Computed values

With r2SCAN+rVV10 with HSE06 band edges, we obtain for a molybdenum(111) (Im$\bar{3}$m)/boron nitride (0001) (P6$_{3}$/mmc) Schottky contact, lattice match 2 (remark: this method failed a lab check: a barrier's change between two metals on one substrate) an electron barrier of 1.71 eV and a hole barrier of 3.81 eV.